Calculated properties

| Crystal | Space group | System | Method | Remark | Result |
|---|---|---|---|---|---|
| reaction IrCl3* + Si* → IrCl2* + SiCl* on Ir(111) precovered with 7.8 Si per nm² | - | supercell area of 1.03 nm² | rev-vdW-DF2 | this method missed its lab check on clean surfaces' barriers; only an estimate, as no saddle converged; the clean surface's value is doubtful; the top lies below the separated reactants or products | transition-state energy relative to that on the clean surface, both referenced to the gas phase 0.33 eV |
| amorphous InGaZnO4 with 6.9 OH per nm² | - | band of the bend of OH bonded to Al (one mode per cell) at the reacting site after the step O-AlMe(OiPr)* + H2O → O-Al(OH)(OiPr)* + CH4 (earlier: AlMe2(OiPr) monomer binds at O-H and loses Me as CH4), 1.2 nm² cell | r²SCAN+rVV10 | not checked against measurements; one small patch, and a learned potential made the glass; the product may have lower forms | absolute IR intensity A per cell (E-field perpendicular to the surface) 110 km/mol |
| AlH(CH3)2(ads) → AlH(CH3)(ads) + CH3(ads) on RuAl(100) (Al termination, Cl precoverage 5.6 nm⁻²) | - | supercell area of 1.07 nm² | RPBE//rev-vdW-DF2 | the barrier may be too high, as the path starts above the reactants' lowest state; the search may have missed a lower arrangement of the layer; no saddle was found on the path | barrier along the proposed path, relative to the adsorbed reactant 0.75 eV; peak energy of the proposed pathway relative to the adsorbed products at infinite separation 0.83 eV; top of the proposed energy profile, with the gas-phase reactant as the zero of energy -0.27 eV; E_top − E_top(clean surface) for the proposed reaction path, both vs. gas phase 0.33 eV |
| thermal ALD of molybdenum films on Mo(110) from Mo(CO)6, with (CH3)3CNH2 as the second reactant | - | doses: 10 Pa for 2 s then 100 Pa for 10 s, with 5 s purges | a mean-field microkinetic model on RPBE//rev-vdW-DF2 (worse than guessing on published processes) | this model missed its lab check; the model has no sink for the precursor's carbon, so any that stays limits growth; saturation is unsure, as dense layers rebuild the surface; unlimited, CVD-like growth from an endless supply of gas, with solid C favoured | net Mo atom uptake per ALD cycle at 100 °C 280 atoms/nm² |
| β-Si3N4 | P63/m | Os dopant on a Si site (Os_Si), charge +2, spin 1, about Cs symmetry, nucleus: Si with 4 N at 1.70 to 1.78 Å, 2.96 Å from the atom with the most spin | r²SCAN on HSE06 geometries | the ground state is unsure; the isotropic part lacks core polarization | ²⁹Si a_iso -15.3 MHz; ²⁹Si anisotropic hyperfine parameter b (with A∥ = a + 2b) -1.44 MHz |
| isolated Ni adatom at the B-type step (triangular microfacet) on Al(111) | - | - | RPBE | the same calculation in r2SCAN+rVV10 missed its lab check on barriers; the adatom is metastable, as it's lower once it enters or rearranges the surface | hopping activation energy on the upper side of the step, on the terrace 0.132 eV; barrier to adatom hopping along the ascending step edge, on the lower terrace side 0.477 eV; barrier for adatom descent by rolling over the step edge, from the upper-edge site 0.404 eV; additional step-edge barrier for hopping down, taken as descent saddle energy minus terrace saddle energy 0.307 eV; step-descent barrier by exchange, from the upper step edge 0.025 eV; Ehrlich–Schwöbel barrier via atomic exchange (saddle-point energy at the step minus that on the terrace) -0.071 eV |
| the aqueous cleavage of the Si-Si bond of SiH2(SiH3)-SiH3 (a cluster model of silicon) by OH⁻ | - | 6 further explicit waters, etchant at 1 mol/L, associative path | r²SCAN-D4/SMD//B3LYP-D4 | this method missed its lab check | relative Gibbs energy of the post-reaction complex (25 °C, separated reactants as zero) -63.4 kJ/mol |
| hydroxylated α-Al2O3(0001) surface with 15.3 bridging OH groups per nm² | - | O atom (in a molecule with no bond to the surface; bonded to C and Si; accepting 2 H bonds from O) of intact adsorbed SiMe3(OEt), coverage 0.73 × 10¹⁴ cm⁻² | r²SCAN+rVV10 | - | oxygen–carbon bond length 1.43 Å; oxygen–silicon bond length 1.67 Å; shortest HB length r_HB (H to acceptor, accepted from O–H) 1.93 Å; height above the topmost non-hydrogen atom of the adsorbate-free surface 2.6 Å |